Within a mean-field microkinetic model on optB88-vdW//rev-vdW-DF2 (worse than guessing on published processes), thermal ALD of Rh on Rh(111) from Rh(C2H4)2(acac), then AlH3(N(CH3)3) (doses: 10 Pa for 2 s then 100 Pa for 10 s, with 5 s purges, acac: acetylacetonate) (remark: this model missed its lab check; the model has no sink for the precursor's carbon, so any that stays limits growth; the cycles deposit an excess of the co-reactant's metal, off the film's composition, with solid RhAl favoured; the co-reactant alone keeps depositing its own metal) is found to have a net Rh growth per cycle at 300 °C of 3.0 atoms/nm² and a net Rh growth per cycle at 400 °C of 3.8 atoms/nm².